{"formula": "NaCl-type CeS", "xc": "WC", "mean density of states in a window of roughly ±0.2 eV centred on EF [states/eV per atom]": 2.904, "Fermi-surface average of vF [10⁵ m/s]": 1.065, "isotropic shear modulus μ (Hill approximation) [GPa]": 50.96, "VRH Young's modulus [GPa]": 130.2, "C11 [GPa]": 261.9, "C12 [GPa]": 15.02}
{"formula": "orthorhombic N5Ta3", "case": "biaxially strained by +1% in the (100) plane", "xc": "HSE06", "calculated direct gap Eg,dir [eV]": 2.458}
{"formula": "NbSn2S2Se4", "sg": "P3m1", "case": "-2.4% biaxial strain in the (0001) plane", "xc": "r2SCAN+D3(BJ)", "out-of-plane strain normal to (0001) [%]": 1.175}
{"formula": "CrCsTe2", "sg": "R3m", "case": "biaxially strained by -0.5% in the (0001) plane", "xc": "MACE-MPA-0 (machine-learned potential)", "V/N [Å^3/atom]": 33.4}
{"formula": "In2Ir", "sg": "Fddd", "xc": "HSE06", "calculated band-gap energy [eV]": 0.00}
{"formula": "CdHg4SeTe4", "sg": "Imm2", "case": "-3% biaxial strain in the (001) plane", "xc": "PBEsol", "E(ε) − E(0) [meV atom⁻¹]": 7.757, "direction-averaged in-plane stress σip (positive for tension) [GPa]": -1.272}
{"formula": "Br4GeLi2", "sg": "I4/mmm", "xc": "PBEsol", "calculated band-gap energy [eV]": 0.98}
{"formula": "BaCu2EuF2Se2", "sg": "P4mm", "case": "biaxially strained by -2% in the (001) plane", "xc": "PBEsol", "out-of-plane strain normal to (001) [%]": 2.438}
{"formula": "AuHgSc", "sg": "P4/mmm", "xc": "PBEsol", "bulk modulus [GPa]": 108}
{"formula": "O", "sg": "P41212", "case": "under 2 GPa", "xc": "PBEsol+D3", "V/N [Å^3/atom]": 13.6}
{"formula": "As2W", "sg": "Cmc21", "case": "-1.5% strain along [001], no Poisson relaxation", "xc": "rSCAN", "mean density of states in a window of roughly ±0.2 eV centred on EF [states/eV per atom]": 0.181}
{"formula": "BaCa3O12", "sg": "C2", "xc": "vdW-DF3-opt2", "CBM effective mass [m_e]": 2.63}
{"formula": "Al5Ni", "sg": "P-3m1", "xc": "MACE-MPA-0 (machine-learned potential)", "remark": "without LO-TO splitting", "highest phonon wavenumber at q = 0 (without LO–TO splitting) [1/cm]": 302}
{"formula": "C2Nb", "sg": "P6/mmm", "xc": "PBEsol", "V/N [Å^3/atom]": 8.8}
{"formula": "Ba4Br4Si", "sg": "C2/m", "xc": "PBEsol", "mass density [g/cm³]": 3.944, "nearest-neighbor distance averaged over all atoms [Å]": 3.227, "lattice parameter a [Å]": 15.94, "lattice parameter b [Å]": 4.752, "c [Å]": 11.60, "lattice parameter β (conventional cell) [degrees]": 120.7}
{"formula": "Cl2O2U", "sg": "R-3m", "xc": "r²SCAN", "remark": "doubtful", "orientationally averaged effective hole mass (harmonic average) [m_e]": 2.377}
{"formula": "CV2", "sg": "P-3m1", "case": "biaxially strained by -2% in the (11-20) plane", "xc": "SCAN", "remark": "doubtful: the average over energy may be far from the value at the Fermi level itself, and can even change the other way", "mean density of states in a window of roughly ±0.2 eV centred on EF [states/eV per atom]": 0.410}
{"formula": "BaFInTe2", "sg": "P4/mmm", "xc": "HSEsol", "calculated band-gap energy [eV]": 0.00}
{"formula": "Cu2V", "sg": "Immm", "xc": "PBEsol", "V/N [Å^3/atom]": 11.8}
{"formula": "Ag2CoSc3", "sg": "Cmmm", "xc": "LDA", "lowest optical phonon frequency at Γ (imaginary shown as negative) [1/cm]": 49.56}
{"formula": "Co2Fe3NiPt6", "sg": "Amm2", "xc": "EAM (force field)", "lowest optical phonon frequency at Γ (imaginary shown as negative) [1/cm]": 46.23}
{"formula": "CoO6Pb2Te", "sg": "R-3", "case": "+3.6% strain along [0001], no Poisson relaxation", "xc": "PBEsol", "calculated band-gap energy [eV]": 0.16}
{"formula": "Co2GaV", "sg": "P4/mmm", "case": "ordered, space group P4/mmm, 33% unlike pairs", "xc": "PBEsol+DMFT", "largest long-lived d-shell local moment in the paramagnetic state [μB]": 0.482, "largest instantaneous d-shell magnetic moment [μB]": 1.869, "effective mass enhancement": 1.716}
{"formula": "BaCo2Pb2", "sg": "I4/mmm", "xc": "PET-OMat-S (machine-learned potential)", "V/N [Å^3/atom]": 24.8}
{"formula": "Se3Sn3Te5V", "sg": "P3m1", "case": "at the lattice parameters of Mo3VSe3Te5", "xc": "HSE06", "maximum local spin moment [μB]": 1.382}
{"formula": "AlCoCuNi", "sg": "Pmmm", "xc": "PBEsol", "mean density of states in a window of roughly ±0.2 eV centred on EF [states/eV per atom]": 0.764, "Fermi-surface average of vF [10⁵ m/s]": 2.374, "spin polarization P close to the Fermi level [%]": -55.84, "isotropic shear modulus μ (Hill approximation) [GPa]": 71.08, "VRH Young's modulus [GPa]": 189.7, "maximum local spin moment [μB]": 0.737}
{"formula": "AlTaW6", "sg": "P4/mmm", "xc": "EAM (force field)", "lowest optical phonon frequency at Γ (imaginary shown as negative) [1/cm]": 111.1}
{"formula": "Bi2Cu3K2Rb", "sg": "R-3m", "xc": "PBEsol", "V/N [Å^3/atom]": 28.9}
{"formula": "Co2PtPd", "sg": "P4/mmm", "xc": "PBEsol", "calculated band-gap energy [eV]": 0.00}
{"formula": "K2TiBr4I2", "sg": "C2/m", "case": "at 3 GPa", "xc": "HSE06", "strong-absorption onset (α = 10 μm⁻¹) [eV]": 2.353, "reflectance at 589 nm [%]": 20.34, "optical constant n at 589 nm": 2.643, "extinction coefficient at 589 nm": 0.025, "optical constant n at 193 nm": 2.028, "extinction coefficient at 193 nm": 0.469}
{"formula": "SrAgO2", "sg": "P4/mmm", "xc": "SevenNet-l3i5 (machine-learned potential)", "remark": "without LO-TO splitting", "highest phonon wavenumber at q = 0 (without LO–TO splitting) [1/cm]": 529}
{"formula": "Ag6Au2Sb", "sg": "Immm", "xc": "r²SCAN", "isotropic shear modulus μ (Hill approximation) [GPa]": 23.80, "VRH Young's modulus [GPa]": 66.20, "Poisson's ratio νH in the Hill approximation": 0.391, "longitudinal sound velocity vl (polycrystalline) [km s⁻¹]": 3.365, "S-wave velocity of the polycrystalline material [km s⁻¹]": 1.426, "elastic Debye temperature θD [K]": 182.0}